DFT results

When the reaction GeH4(g) + Cl* → H* + GeH3Cl(g) (exchange with a surface group; the two bonds swap partners) at a surface Si atom on Cl-covered Si(001)-2×1, strained by −3.0% in its plane (2.22 nm² surface cell) is calculated with transition-state theory on HSE06-D3(BJ)//r²SCAN+rVV10 (remark: not checked against measurements), the log10 of the rate of crossing the barrier in s⁻¹ (from the gas at 1 Torr, per free site, 400 °C) is -8.9, the log10 of the rate of crossing the barrier in s⁻¹ (from the gas at 1 Torr, per free site, 600 °C) is -6.1, the log10 of the rate of crossing the barrier in s⁻¹ (from the gas at 1 Torr, per free site, 800 °C) is -4.3 and the log10 of the rate of crossing the barrier in s⁻¹ (from the gas at 1 Torr, per free site, 1000 °C) is -3.0. We ran transition-state theory on HSE06-D3(BJ)//r²SCAN+rVV10 with a ωB97M-V cluster correction on the etch step (*O)2Si(OH)2 + H3PO4(g) → (*O)Si(OH)2(OPO(OH)2) + *OH (H3PO4 breaking the Si-O back bond; once the site has reacted with 1 H2O) on a-SiO2 surface with OH coverage of 4.1 nm⁻² (Si site with initial Si-O bond lengths of 1.61, 1.63, 1.63 and 1.63 Å, cleavage of the 1.63 Å bond, 1.45 nm² surface cell) (remark: r2SCAN+rVV10 missed its lab check on barriers; a higher saddle may lie on the way; one patch of a glass that a learned potential made; one site of one small amorphous model; the surface is metastable, as it has a lower form) and found that its log10 of the rate of crossing the barrier in s⁻¹ (from the gas at 1 Torr, per free site, 250 °C) is 1.1, its log10 of the rate of crossing the barrier in s⁻¹ (from the gas at 1 Torr, per free site, 600 °C) is 0.3, its log10 of the rate constant of crossing the barrier in s⁻¹ (from the adsorbed state, 25 °C) is -7.0, its log10 of the rate constant of crossing the barrier in s⁻¹ (from the adsorbed state, 250 °C) is 1.3 and its log10 of the rate constant of crossing the barrier in s⁻¹ (from the adsorbed state, 600 °C) is 5.7.